Simulation summary

r2SCAN+rVV10 predicts that Nb2S3 (P2_1/m) has a shear elastic modulus of 51 GPa and an E of 130 GPa.
r2SCAN gives ullmannite-type PdSbS a K_0 of 95 GPa.
r2SCAN+rVV10 predicts that LaScCu4 (P6/mmm) has a volume of 17.7 Å3/atom.
r2SCAN predicts that Nb2Fe3Al (P6_3/mmc) has a magnetic moment per atom of 0.00 Bohr magnetons per atom.
HSE06 with spin-orbit coupling where it matters, at 300 K gives scheelite ZrGeO4 an n-type DOS effective mass m_d* at the HSE06 level of 3.47 m₀.
r2SCAN gives KCu4(PO4)3 (P-1) a maximum local moment m_max of 0.71 Bohr magnetons, a magnetisation μ_0M of 0.00 T and an energetic preference for ferromagnetism over the lowest-lying alternative ordering of -9 meV per magnetic atom.
r2SCAN gives the (0001) surface of Li4Pd3Ga (R3m) a surface energy per unit area of 0.79 J m-2.
r2SCAN gives BiF3 (Pnma) (no spin) a D_calc of 7.95 g/cm³ and a cohesive energy (E_coh) of 3.84 eV atom⁻¹. Experiment gives BiF3 (phase not stated) a density of 8.25 g/cm³ (293 K) and a cohesive energy of 3.47 eV per atom (heats of formation).
r2SCAN+rVV10 predicts that the (010) surface of CaCd2Te3 (Cc) has a surface energy per unit area of 0.39 J m-2.
r2SCAN predicts that a cubic Ti2C(100) slab (remark: on (100), with the saddle 0.30 eV below the gas) has an energy barrier for dissociating gaseous H2O on the surface (r²SCAN) of 0.00 eV.
r2SCAN gives NaV2O4 (Pnma) a calculated energy band gap of 0.00 eV.
r2SCAN predicts that Zr30N36Cl (Cm) (NM calculation) has a calculated energy band gap of 0.00 eV.
r2SCAN+rVV10 predicts that 1T-TiSeS (P3m1) has a K_0 of 39 GPa.
the study of doping limits (r2SCAN, against HSE06's band edges) predicts that Cu2Al2TeS3 (C2) has an n-type dopability limit below the conduction-band minimum (CBM) of 1.03 eV, a p-type doping limit relative to the valence band maximum of 0.19 eV and a doping limit (lesser of n-type and p-type) of 0.19 eV.
r2SCAN+rVV10, against HSE06's band edges gives As on Se's site in Mg2CdSeS2 (Cmc21) a donor ionization energy of 2.70 eV, an acceptor level position above E_v of 1.50 eV and a deepest defect transition level, from the nearer of the VBM and CBM of 1.50 eV.
r2SCAN gives a K4UO5(01-2) slab (P-1) a surface energy per unit area of 0.51 J m-2.
the study of a defect (r2SCAN, against HSE06's band edges) predicts that a Sb substitutional on Si (SbSi) in 2H-SiC (P6_3mc) has a ΔH_f of the defect at E_F = E_VBM + E_g/2 in its most favorable growth limit of 3.21 eV.
r2SCAN gives the (0001) surface of Ti3Mn2Rh (P-3m1) an E_vac − E_F of 3.77 eV.
r2SCAN+rVV10 gives an Ag5Cd3(111) slab (C2/m) a surface energy per unit area of 1.15 J m-2.
r2SCAN+rVV10 gives In2Te2Se (Cc) a calculated energy band gap of 1.27 eV.
G0W0@r2SCAN gives β-Ca2SiO4 a calculated minimum direct gap minus fundamental gap from G0W0, excluding exciton binding of 0.00 eV.
HSE06 predicts that CrZr24W7N48 (Cm) has a calculated energy band gap of 2.50 eV.
HSEsol gives YAl31Sb16P16 (C2) a calculated band gap with SOC of 1.64 eV, a D_calc of 3.59 g/cm³ and an energy relative to competing phases of 65 meV atom⁻¹.
PBEsol gives CoAl6Sn2 (P-62m) a magnetic moment per atom of 0.00 Bohr magnetons per atom.
r2SCAN predicts that V5C2 (C2/c) has an E_form of -0.45 eV atom⁻¹.
r2SCAN predicts that CuGe12Si16P3 (P1) has a D_calc of 3.71 g/cm³, an energy relative to competing phases of 70 meV atom⁻¹ and a cohesive energy (E_coh) of 4.21 eV atom⁻¹.
r2SCAN predicts that a CaSb2Te4(0001) slab (R-3m) has an ionization potential (IP) of 5.32 eV.
r2SCAN predicts that the (110) surface of Cu4Au3Al (P4/mmm) has a surface energy per unit area of 1.29 J m-2.
r2SCAN predicts that a CuInSnS4 thiospinel(101) slab (Imma) has a surface energy per unit area of 0.50 J m-2.
r2SCAN gives a dilute Sn solute in Hf3C2N (P-3m1) an enthalpy of solution of Sn of 3.90 eV, a ΔH_sol(Sn) at saturation of 3.90 eV and a V(cell with one Sn solute) − V(pristine cell) of 1.9 Å3.
r2SCAN+rVV10 gives Li2ZrS3 (C2/m) a D_calc of 3.13 g/cm³, an energy relative to competing phases of -49 meV atom⁻¹ and a cohesive energy (E_coh) of 4.81 eV atom⁻¹.
r2SCAN+rVV10 predicts that BaCu2SnS4 (P3_121) has an E_form of -0.97 eV atom⁻¹.